{"formula": "TaSi2", "sg": "P6222", "case": "Si on Ta's site", "xc": "RPBE + dilute-defect thermodynamics with r2SCAN vibrations", "remark": "not checked against measurements", "log10 of the equilibrium concentration per lattice site at 400 °C (stoichiometric crystal)": -21.2, "log10 of the equilibrium concentration per lattice site at 400 °C (0.2 at.% excess Si)": -5.3, "log10 of the equilibrium concentration per lattice site at 400 °C (0.2 at.% excess Ta)": -39.9}
{"formula": "Al2Sc", "sg": "Fd-3m", "case": "Sc_Al", "xc": "RPBE + dilute-defect thermodynamics with r2SCAN vibrations", "remark": "not checked against measurements", "log10 of the equilibrium concentration per lattice site at 400 °C (stoichiometric crystal)": -9.3, "log10 of the equilibrium concentration per lattice site at 400 °C (0.2 at.% excess Al)": -15.9, "log10 of the equilibrium concentration per lattice site at 400 °C (0.2 at.% excess Sc)": -2.7}
{"formula": "Rh2Si", "sg": "Pnma", "case": "interstitial Si, Si-Rh dumbbell on Rh's site, lowest such form found", "xc": "RPBE + dilute-defect thermodynamics with r2SCAN vibrations", "remark": "not checked against measurements", "log10 of the equilibrium concentration per lattice site at 400 °C (stoichiometric crystal)": -24.0, "log10 of the equilibrium concentration per lattice site at 400 °C (0.2 at.% excess Rh)": -28.9, "log10 of the equilibrium concentration per lattice site at 400 °C (0.2 at.% excess Si)": -14.7}
{"formula": "NbSi2", "sg": "P6222", "case": "Nb_Si", "xc": "RPBE + dilute-defect thermodynamics with r2SCAN vibrations", "remark": "not checked against measurements", "log10 of the equilibrium concentration per lattice site at 400 °C (stoichiometric crystal)": -22.5, "log10 of the equilibrium concentration per lattice site at 400 °C (0.2 at.% excess Nb)": -2.7, "log10 of the equilibrium concentration per lattice site at 400 °C (0.2 at.% excess Si)": -41.2}
{"formula": "PdAl", "sg": "P213", "case": "Vac_Al", "xc": "PBEsol + dilute-defect thermodynamics with r2SCAN vibrations", "remark": "the same calculation in r2SCAN missed its lab check on diffusion in compounds", "log10 of the equilibrium concentration per lattice site at 400 °C (stoichiometric crystal)": -14.0, "log10 of the equilibrium concentration per lattice site at 400 °C (0.2 at.% excess Al)": -18.2, "log10 of the equilibrium concentration per lattice site at 400 °C (0.2 at.% excess Pd)": -9.9}
{"formula": "Mo5Si3", "sg": "I4/mcm", "case": "Si_Mo, Wyckoff multiplicity 4, site symmetry -42m", "xc": "r2SCAN + dilute-defect thermodynamics with r2SCAN vibrations", "remark": "not checked against measurements", "log10 of the equilibrium concentration per lattice site at 400 °C (stoichiometric crystal)": -10.0, "log10 of the equilibrium concentration per lattice site at 400 °C (0.2 at.% excess Mo)": -16.2, "log10 of the equilibrium concentration per lattice site at 400 °C (0.2 at.% excess Si)": -2.7}
{"formula": "HfSi2", "sg": "Cmcm", "case": "Hf on Si's site paired with interstitial Si, lowest such form found", "xc": "RPBE + dilute-defect thermodynamics with r2SCAN vibrations", "remark": "not checked against measurements", "log10 of the equilibrium concentration per lattice site at 400 °C (stoichiometric crystal)": -39.1, "log10 of the equilibrium concentration per lattice site at 400 °C (0.2 at.% excess Hf)": -34.1, "log10 of the equilibrium concentration per lattice site at 400 °C (0.2 at.% excess Si)": -41.7}
{"formula": "CoSi", "sg": "P213", "case": "Vac_Co", "xc": "r2SCAN + dilute-defect thermodynamics with r2SCAN vibrations", "remark": "this method missed its lab check on diffusion in compounds; the vibrations' electronic state is unsure", "log10 of the equilibrium concentration per lattice site at 400 °C (stoichiometric crystal)": -7.7, "log10 of the equilibrium concentration per lattice site at 400 °C (0.2 at.% excess Co)": -10.3, "log10 of the equilibrium concentration per lattice site at 400 °C (0.2 at.% excess Si)": -2.4}
{"formula": "CoSi2", "sg": "Fm-3m", "case": "Si on Co's site", "xc": "RPBE + dilute-defect thermodynamics with r2SCAN vibrations", "remark": "not checked against measurements; the vibrations may not be converged with the k-points", "log10 of the equilibrium concentration per lattice site at 400 °C (stoichiometric crystal)": -6.8, "log10 of the equilibrium concentration per lattice site at 400 °C (0.2 at.% excess Co)": -12.3, "log10 of the equilibrium concentration per lattice site at 400 °C (0.2 at.% excess Si)": -2.7}
{"formula": "ZrSi2", "sg": "Cmcm", "case": "Zr_Si–Si_i defect pair, most stable of the geometries considered", "xc": "RPBE + dilute-defect thermodynamics with r2SCAN vibrations", "remark": "not checked against measurements", "log10 of the equilibrium concentration per lattice site at 400 °C (stoichiometric crystal)": -40.1, "log10 of the equilibrium concentration per lattice site at 400 °C (0.2 at.% excess Si)": -45.1, "log10 of the equilibrium concentration per lattice site at 400 °C (0.2 at.% excess Zr)": -29.8}
{"formula": "Al3Ni", "sg": "Pnma", "case": "Ni_Al, site of multiplicity 8 and symmetry 1", "xc": "RPBE + dilute-defect thermodynamics with r2SCAN vibrations", "remark": "not checked against measurements", "log10 of the equilibrium concentration per lattice site at 400 °C (stoichiometric crystal)": -6.8, "log10 of the equilibrium concentration per lattice site at 400 °C (0.2 at.% excess Al)": -12.1, "log10 of the equilibrium concentration per lattice site at 400 °C (0.2 at.% excess Ni)": -2.7}
{"formula": "HfSi", "sg": "Pnma", "case": "Hf_Si–Si_i defect pair, most stable of the geometries considered", "xc": "RPBE + dilute-defect thermodynamics with r2SCAN vibrations", "remark": "not checked against measurements", "log10 of the equilibrium concentration per lattice site at 400 °C (stoichiometric crystal)": -51.1, "log10 of the equilibrium concentration per lattice site at 400 °C (0.2 at.% excess Hf)": -39.1, "log10 of the equilibrium concentration per lattice site at 400 °C (0.2 at.% excess Si)": -59.6}
{"formula": "Mo3Si", "sg": "Pm-3n", "case": "Mo_Si–Si_i defect pair, most stable of the geometries considered", "xc": "PBEsol + dilute-defect thermodynamics with r2SCAN vibrations", "remark": "not checked against measurements", "log10 of the equilibrium concentration per lattice site at 400 °C (stoichiometric crystal)": -50.0, "log10 of the equilibrium concentration per lattice site at 400 °C (0.2 at.% excess Mo)": -47.7, "log10 of the equilibrium concentration per lattice site at 400 °C (0.2 at.% excess Si)": -52.3}
{"formula": "HfAl", "sg": "Cmcm", "case": "Vac_Al", "xc": "RPBE + dilute-defect thermodynamics with r2SCAN vibrations", "remark": "the same calculation in r2SCAN missed its lab check on diffusion in compounds", "log10 of the equilibrium concentration per lattice site at 400 °C (stoichiometric crystal)": -14.1, "log10 of the equilibrium concentration per lattice site at 400 °C (0.2 at.% excess Al)": -17.0, "log10 of the equilibrium concentration per lattice site at 400 °C (0.2 at.% excess Hf)": -11.3}
{"formula": "OsAl", "sg": "Pm-3m", "case": "Os_i, most stable open-site configuration found, dumbbells excluded", "xc": "r2SCAN + dilute-defect thermodynamics with r2SCAN vibrations", "remark": "not checked against measurements; uses lower magnetic states in which it wasn't relaxed", "log10 of the equilibrium concentration per lattice site at 400 °C (stoichiometric crystal)": -43.2, "log10 of the equilibrium concentration per lattice site at 400 °C (0.2 at.% excess Al)": -45.1, "log10 of the equilibrium concentration per lattice site at 400 °C (0.2 at.% excess Os)": -41.3}
{"formula": "W5Si3", "sg": "I4/mcm", "case": "W_i, most stable open-site configuration found, dumbbells excluded", "xc": "r2SCAN + dilute-defect thermodynamics with r2SCAN vibrations", "remark": "not checked against measurements", "log10 of the equilibrium concentration per lattice site at 400 °C (stoichiometric crystal)": -41.1, "log10 of the equilibrium concentration per lattice site at 400 °C (0.2 at.% excess Si)": -43.4, "log10 of the equilibrium concentration per lattice site at 400 °C (0.2 at.% excess W)": -40.2}
{"formula": "Al2Lu", "sg": "Fd-3m", "case": "Al_i, two Al atoms sharing one Al site, pair axis roughly ∥ ⟨10-1⟩", "xc": "RPBE + dilute-defect thermodynamics with r2SCAN vibrations", "remark": "not checked against measurements", "log10 of the equilibrium concentration per lattice site at 400 °C (stoichiometric crystal)": -25.8, "log10 of the equilibrium concentration per lattice site at 400 °C (0.2 at.% excess Al)": -23.4, "log10 of the equilibrium concentration per lattice site at 400 °C (0.2 at.% excess Lu)": -28.2}
{"formula": "Re2Al", "sg": "I4/mmm", "case": "Vac_Re", "xc": "RPBE + dilute-defect thermodynamics with r2SCAN vibrations", "remark": "the same calculation in r2SCAN missed its lab check on diffusion in compounds", "log10 of the equilibrium concentration per lattice site at 400 °C (stoichiometric crystal)": -17.1, "log10 of the equilibrium concentration per lattice site at 400 °C (0.2 at.% excess Al)": -14.8, "log10 of the equilibrium concentration per lattice site at 400 °C (0.2 at.% excess Re)": -19.4}
{"formula": "VSi2", "sg": "P6222", "case": "Va_V", "xc": "r2SCAN + dilute-defect thermodynamics with r2SCAN vibrations", "remark": "this method missed its lab check on diffusion in compounds", "log10 of the equilibrium concentration per lattice site at 400 °C (stoichiometric crystal)": -14.6, "log10 of the equilibrium concentration per lattice site at 400 °C (0.2 at.% excess Si)": -2.5, "log10 of the equilibrium concentration per lattice site at 400 °C (0.2 at.% excess V)": -22.7}
{"formula": "Ru2Al3", "sg": "I4/mmm", "case": "Ru_Al, site symmetry 4mm, multiplicity 4", "xc": "RPBE + dilute-defect thermodynamics with r2SCAN vibrations", "remark": "not checked against measurements; uses lower magnetic states in which it wasn't relaxed", "log10 of the equilibrium concentration per lattice site at 400 °C (stoichiometric crystal)": -13.7, "log10 of the equilibrium concentration per lattice site at 400 °C (0.2 at.% excess Al)": -24.7, "log10 of the equilibrium concentration per lattice site at 400 °C (0.2 at.% excess Ru)": -2.9}
{"formula": "ScAl", "sg": "Pm-3m", "case": "Sc on Al's site", "xc": "RPBE + dilute-defect thermodynamics with r2SCAN vibrations", "remark": "not checked against measurements", "log10 of the equilibrium concentration per lattice site at 400 °C (stoichiometric crystal)": -5.3, "log10 of the equilibrium concentration per lattice site at 400 °C (0.2 at.% excess Al)": -8.2, "log10 of the equilibrium concentration per lattice site at 400 °C (0.2 at.% excess Sc)": -2.7}
{"formula": "CuAl2", "sg": "I4/mcm", "case": "Al_Cu", "xc": "PBEsol + dilute-defect thermodynamics with r2SCAN vibrations", "remark": "not checked against measurements", "log10 of the equilibrium concentration per lattice site at 400 °C (stoichiometric crystal)": -4.8, "log10 of the equilibrium concentration per lattice site at 400 °C (0.2 at.% excess Al)": -2.7, "log10 of the equilibrium concentration per lattice site at 400 °C (0.2 at.% excess Cu)": -6.8}
{"formula": "NiSi2", "sg": "Fm-3m", "case": "interstitial Si, in an open site, not as a dumbbell, lowest such form found", "xc": "RPBE + dilute-defect thermodynamics with r2SCAN vibrations", "remark": "not checked against measurements; which defect holds an off-stoichiometry is unsure", "log10 of the equilibrium concentration per lattice site at 400 °C (stoichiometric crystal)": -19.4, "log10 of the equilibrium concentration per lattice site at 400 °C (0.2 at.% excess Ni)": -20.4, "log10 of the equilibrium concentration per lattice site at 400 °C (0.2 at.% excess Si)": -18.1}
{"formula": "Al3Y", "sg": "P63/mmc", "case": "interstitial Y, Y-Al dumbbell on Al's site, oriented about ⟨1-10⟩", "xc": "PBEsol + dilute-defect thermodynamics with r2SCAN vibrations", "remark": "not checked against measurements", "log10 of the equilibrium concentration per lattice site at 400 °C (stoichiometric crystal)": -30.3, "log10 of the equilibrium concentration per lattice site at 400 °C (0.2 at.% excess Al)": -36.9, "log10 of the equilibrium concentration per lattice site at 400 °C (0.2 at.% excess Y)": -20.2}